- La₂Zn₂SbAsO₂ (space group P4mm, #99): r2SCAN modulus of rigidity 36.3 GPa, E 92.9 GPa, Poisson's ratio ν 0.28, ρ 6.54 g/cc, bulk modulus B 68.3 GPa, universal elastic anisotropy (AU) 0.65
- V₂RhIr₅ (space group Amm2, #38): r2SCAN V 3d electron count per atom (filled states) 3.8, DOS-weighted average of E − EF over occupied V 3d states -2.47 eV, Rh 4d electron count per atom (filled states) 8.2, DOS-weighted average of E − EF over occupied Rh 4d states -3.45 eV, Ir 5d electron count per atom (filled states) 7.8, DOS-weighted average of E − EF over occupied Ir 5d states -3.82 eV